Simulation summary

According to PET-MAD, the intermetallic PdAu (01-12) surface in R-3m, #166 has an E_ads(CH4, molecular) (MLIP energies and geometries) of -0.26 eV.